Simulation summary

Formula & Space group & observed & Functional & Heat of formation [eV per atom] \\
\hline
monoclinic MnCrVO6 & Pc, monoclinic & - & r²SCAN+U & -2.15 \\
NiPd6Sn & Fm-3m & - & PBEsol & -0.23 \\
rhombohedral arsenic triiodide & R-3, rhombohedral & formation enthalpy -13.7 kcal/mol (298 K) & r2SCAN & -0.21 \\
monoclinic SrAg3GaSe4 & C2/m, monoclinic & - & r2SCAN & -0.78 \\
Al2Ge & I4/mmm & - & r2SCAN & 0.22 \\
chalcopyrite silver indium sulfide & I-42d, tetragonal & - & r2SCAN & -0.58 \\
cubic Ir4Si3 & Ia-3d, cubic & - & r2SCAN & -0.57 \\
tetragonal Li4MgMnN4 & I-42m, tetragonal & - & r²SCANh & -0.39 \\